Calculated properties

1. Zn₃S₂Se (space group Imm2, orthorhombic), (010)-oriented surface, 17.3 Å thin film: PBEsol+D3(BJ) EA 3.94 eV
2. GaP (space group R-3m): r²SCAN a-axis length 3.842 Å, unit-cell edge length c 19.11 Å
3. AuGaSTe (space group R3m, rhombohedral), (11-20)-oriented surface, 8.5 Å thin film: MS2 ionization potential (IP) 5.41 eV
4. Cu5Al (space group C2/m), (100) surface, 19.0 Å film: PBE workfunction 4.85 eV
5. GaAl₂As₂P (space group Cm, monoclinic), (010)-oriented surface, 10.0 Å thin film: MS2 (remark: doubtful: it includes the strain energy of another functional's geometry) surface energy σ 0.88 J/m^2
6. C54 TiGe₂, (010)-oriented surface, 10.8 Å thin film: r²SCAN (remark: doubtful: it includes the strain energy of another functional's geometry) surface energy σ 1.33 J/m^2
7. Zr₂GeSiO₈ (space group Cmm2, orthorhombic), neutral vacant Zr site (site 2 of 2), cell size N_atoms = 24: PBE highest spin magnetic moment among all atomic sites 0.469 μB
8. PtNi2Al3 (space group Cmmm), (100) surface, 4.1 Å film: rev-vdW-DF2 (remark: doubtful: it includes the strain energy of another functional's geometry) surface energy σ 1.66 J/m^2
9. Al₂InGa₃As₆ (space group Cm, monoclinic): HSE06 (remark: doubtful: it includes the strain energy of another functional's geometry) mixing energy relative to InGaAs₂ and AlGaAs₂ in the Cm structure 2.834 meV per atom
10. CoAl₂O₄ (space group Fd-3m, cubic): r²SCAN a-axis length 8.091 Å; vs experiment: a = 8.106 Å (spinel, quenched from 1073 K, X-ray diffraction)
11. FeNiTe₂ (space group P-3m1, trigonal), (11-20)-oriented surface, 7.8 Å thin film: PBE (remark: doubtful: it includes the strain energy of another functional's geometry) surface energy σ 0.33 J/m^2
12. YSc₂AlN₄ (space group Cm, monoclinic), (010)-oriented surface, 4.7 Å thin film: HSE06 (remark: doubtful: the step to a band edge, which was taken from another method's bands, may not hold here) calculated electronic band gap 0.34 eV
13. CsFe₂SiAs (space group I4mm, tetragonal), (100)-oriented surface, 7.3 Å thin film: PBE workfunction 2.74 eV
14. Nb4VS8 (space group P63/mmc), neutral S interstitial, 26-atom cell: PBE mean density of states in a window of roughly ±0.4 eV centred on E_F 0.238 states/eV per atom, spin polarization near the Fermi level 47.06 %, total magnetization of the cell 2.44 μB, highest spin magnetic moment among all atomic sites 1.956 μB
15. L10 AuCu, (110)-oriented surface, 16.0 Å thin film: EAM (force field) surface energy σ 1.42 J/m^2
16. ThPb (space group R-3m), (11-20) surface, 7.0 Å film: PBEsol workfunction 3.32 eV
17. Zn₃Ti₂Ge₃ (space group C2/m, monoclinic), substitutional Ga impurity at the Zn site (next to 2 Ge, 4 Ti and 6 Zn), 11.1% Ga doping: PBEsol mean density of states in a window of roughly ±0.4 eV centred on E_F 0.391 states/eV per atom
18. MoWPt₃Au₃ (space group I4mm, tetragonal): MACE-MPA-0 (machine-learned potential) ΔE_f 0.26 eV atom⁻¹
19. MnBi₂Te₄, substitutional Ge impurity at the Mn site in a sheet, 1 out of 4: MACE-MPA-0+D3(BJ) (machine-learned potential) energy of substitution 0.04 eV
20. wurtzite ZnS, (10-10)-oriented surface, 16.2 Å thin film: PBE (remark: doubtful: it includes the strain energy of another functional's geometry) surface energy σ 0.36 J/m^2
21. TiSiC₂ (space group P3m1, trigonal), neutral C-on-Si antisite defect, 36-atom supercell, elemental reference states: MACE-MPA-0 (machine-learned potential) formation energy E_f 4.30 eV
22. Ge₄H, atomically thin sheet, Br-terminated in place of the outermost H: PBE mean nearest-neighbour distance 2.428 Å, thickness between the outermost atoms 15.43 Å, separation between a replacement atom and the closest atom in the rest of the thin film 2.337 Å
23. monoclinic WO₃ (space group P2₁/c, monoclinic), neutral vacant O site (site 6 of 6), 32-atom supercell, W-rich conditions: optB86b-vdW (remark: doubtful: it includes the strain energy of another functional's geometry) formation energy E_f 1.71 eV
24. Cd₂Zn₃S₅ (space group Cm, monoclinic), neutral Zn interstitial, cell size N_atoms = 30: PBEsol largest displacement of a host atom 0.125 Å
25. In₃Ga₂AlN₆ (space group Cm, monoclinic): r²SCAN a-axis length 12.31 Å, unit cell dimension b 3.336 Å, unit-cell edge length c 7.994 Å
26. HgZn₂Te₃ (space group P3m1, trigonal), (11-20)-oriented surface, 8.8 Å thin film: HSE06@PBE EA 3.51 eV
27. ScNbSi₂ (space group Pmn2₁, orthorhombic): PET-OMAD-S+D3(BJ) (machine-learned potential) (remark: without LO-TO splitting) highest-frequency Γ mode without LO–TO splitting 440 cm⁻¹
28. In3GaTeSe3 (space group P3m1), Sb substituting for Te, 1 in 4: PBE+D3(BJ) (remark: doubtful: the moment doesn't fit the electron count, so bands are partly filled on this k-mesh) total magnetization of the cell 0.572 μB, highest spin magnetic moment among all atomic sites 0.118 μB
29. Ge3Si2C (space group Imm2), (100) surface, 7.2 Å film: PBEsol mean nearest-neighbour distance 2.157 Å, height difference between the highest and lowest nuclei in the film 6.073 Å, min. internuclear distance 1.828 Å
30. YSc₂N₃ (space group P-3m1, trigonal), (10-10)-oriented surface, 5.6 Å thin film: PET-MAD-S 1.6 (machine-learned potential) surface energy σ 3.14 J/m^2
31. In2CS (space group R3m), (11-20) surface, 5.8 Å film: PBE ionization potential (IP) 4.76 eV
32. chalcopyrite CuInSe₂, (110)-oriented surface, 4.1 Å thin film: HSE06 EA 3.72 eV; vs experiment: CuInSe2 (chalcopyrite, I-42d): electron affinity = 4.58 eV (300 K)